- Ni6CrGe [P4/mmm]: DFT-PBEsol total magnetic moment per atom 0.2 μB/atom